the reaction Ti(N(CH3)2)2Cl* + Al(CH3)2Cl2* → Ti(N(CH3)2)2(CH3)Cl* + Al(CH3)Cl2* on Al-terminated γ-TiAl(110) was studied in harmonic transition-state theory on rev-vdW-DF2 (remark: this method missed its lab check on barriers; the program warned about an electronic state; close to its periodic image, so may depend on the cell's size; only an estimate, as no saddle converged), where its log10(kf/s⁻¹) at 200 °C, per site at unit coverages equals -1.7, its log10(kf/s⁻¹) at 300 °C, per site at unit coverages equals 0.3, its log10(kf/s⁻¹) at 400 °C, per site at unit coverages equals 1.7 and its log10 of the backward rate constant in site⁻¹ s⁻¹ at 300 °C and unit coverages equals 1.3.

CH2C(CH2)NH* → CH2C(CH2)N* + H* on the Al-terminated θ-CuAl2(001) surface was studied in harmonic transition-state theory on RPBE//rev-vdW-DF2 (remark: the surface itself rearranges), where its log10(kf/s⁻¹) at 200 °C equals -1.2, its log10(kf/s⁻¹) at 300 °C equals 1.3, its log10(kf/s⁻¹) at 400 °C equals 3.1 and its log10 of the backward rate constant in site⁻¹ s⁻¹ at 300 °C and unit coverages equals 0.2.

Within harmonic transition-state theory on rev-vdW-DF2, CH2C(C)CH2* + O* → CH2C(C)CH* + OH* on Ru(10-11) (remark: this method missed its lab check on barriers) is found to have a log10(kf/s⁻¹) at 200 °C, per site at unit coverages of -2.0, a log10(kf/s⁻¹) at 300 °C, per site at unit coverages of 0.7, a log10(kf/s⁻¹) at 400 °C, per site at unit coverages of 2.6 and a log10 of the backward rate constant in site⁻¹ s⁻¹ at 300 °C and unit coverages of 4.2.

Within harmonic transition-state theory on rev-vdW-DF2, the reaction AlH(CH3)2I* → AlH(CH3)I* + CH3* on Al-terminated Al3Ta(110) (remark: this method missed its lab check on barriers) is found to have a log10(kf/s⁻¹) at 200 °C of 4.6, a log10(kf/s⁻¹) at 300 °C of 5.9, a log10(kf/s⁻¹) at 400 °C of 6.7 and a log10 of the backward rate constant in site⁻¹ s⁻¹ at 300 °C and unit coverages of 2.2.

Within harmonic transition-state theory on r2SCAN+rVV10//rev-vdW-DF2, CH(ads) → C(ads) + H(ads) on Rh(111) (remark: the same calculation in rev-vdW-DF2 missed its lab check on barriers; the slab's lower magnetic state isn't used) is found to have a log10(kf/s⁻¹) at 200 °C of 3.9, a log10(kf/s⁻¹) at 300 °C of 5.6, a log10(kf/s⁻¹) at 400 °C of 6.8 and a log10 of the backward rate constant in site⁻¹ s⁻¹ at 300 °C and unit coverages of 6.2.

Within harmonic transition-state theory on RPBE//rev-vdW-DF2, the reaction Hdmap* → dmap* + H* on Cu(111) (Hdmap: 1-dimethylamino-2-propanol, dmap: 1-dimethylamino-2-propoxide) (remark: the reactant is unbound in this method, so this means little) is found to have a log10(kf/s⁻¹) at 200 °C of 0.7, a log10(kf/s⁻¹) at 300 °C of 2.7 and a log10(kf/s⁻¹) at 400 °C of 4.1.

MoO2(C2H5)I* → MoO2(C2H4)I* + H* on Mo(110) was studied in harmonic transition-state theory on r2SCAN+rVV10//rev-vdW-DF2 (remark: the same calculation in rev-vdW-DF2 missed its lab check on barriers), where its log10(kf/s⁻¹) at 200 °C equals 8.2, its log10(kf/s⁻¹) at 300 °C equals 9.0, its log10(kf/s⁻¹) at 400 °C equals 9.5 and its log10 of the backward rate constant in site⁻¹ s⁻¹ at 300 °C and unit coverages equals 2.2.

Within harmonic transition-state theory on rev-vdW-DF2, hydrogenation of the surface acac ligand to Hacac* by N2H4*, leaving NH2NH*, on Ni(111) (Hacac: acetylacetone (enol), acac: acetylacetonate) (remark: this method missed its lab check on barriers) is found to have a log10(kf/s⁻¹) at 200 °C, per site at unit coverages of 8.5, a log10(kf/s⁻¹) at 300 °C, per site at unit coverages of 9.2, a log10(kf/s⁻¹) at 400 °C, per site at unit coverages of 9.6 and a log10 of the backward rate constant in site⁻¹ s⁻¹ at 300 °C and unit coverages of 8.7.

the reaction Co(Me-amd)2* → Co(Me-amd)* + Me-amd* on Co/Si-terminated CoSi(100) (Me-amd: N,N'-dimethylacetamidinate) was studied in harmonic transition-state theory on r2SCAN+rVV10//rev-vdW-DF2 (remark: the same calculation in rev-vdW-DF2 missed its lab check on barriers; the energy of spin polarization is rev-vdW-DF2's; may be bound too weakly, as this method favours another spin; the barrier may be far too high, as the path may not begin at the reactant's lowest pose; DFT didn't follow the whole path; the slab's lower magnetic state isn't used), where its log10(kf/s⁻¹) at 200 °C equals -2.5, its log10(kf/s⁻¹) at 300 °C equals 0.4, its log10(kf/s⁻¹) at 400 °C equals 2.4, its log10 of the backward rate constant in site⁻¹ s⁻¹ at 300 °C and unit coverages equals -1.4 and its log10 of the reactive sticking probability at 300 °C equals 0.0.

Within harmonic transition-state theory on rev-vdW-DF2, CF2O* → CFO* + F* on W(110) (remark: this method missed its lab check on barriers; the saddle is mainly another motion than the bond's breaking) is found to have a log10(kf/s⁻¹) at 200 °C of 9.9, a log10(kf/s⁻¹) at 300 °C of 10.3, a log10(kf/s⁻¹) at 400 °C of 10.6, a log10 of the backward rate constant in site⁻¹ s⁻¹ at 300 °C and unit coverages of -6.7 and a log10 of the reactive sticking probability at 300 °C of 0.0.

the reaction Me-amd* + HI* → HMe-amd* + I* on Ir(111) (HMe-amd: N,N'-dimethylacetamidine, Me-amd: N,N'-dimethylacetamidinate) was studied in harmonic transition-state theory on optB88-vdW//rev-vdW-DF2 (remark: the same calculation in rev-vdW-DF2 missed its lab check on barriers), where its log10(kf/s⁻¹) at 200 °C, per site at unit coverages equals 9.4, its log10(kf/s⁻¹) at 300 °C, per site at unit coverages equals 9.8, its log10(kf/s⁻¹) at 400 °C, per site at unit coverages equals 10.0 and its log10 of the backward rate constant in site⁻¹ s⁻¹ at 300 °C and unit coverages equals 0.3.

the reaction C2H2* → 2 CH* on Ni/Si-terminated NiSi(111) was studied in harmonic transition-state theory on optB88-vdW//rev-vdW-DF2 (remark: the same calculation in rev-vdW-DF2 missed its lab check on barriers), where its log10(kf/s⁻¹) at 200 °C equals -4.5, its log10(kf/s⁻¹) at 300 °C equals -1.4, its log10(kf/s⁻¹) at 400 °C equals 0.8, its log10 of the backward rate constant in site⁻¹ s⁻¹ at 300 °C and unit coverages equals -0.5 and its log10 of the reactive sticking probability at 300 °C equals 0.0.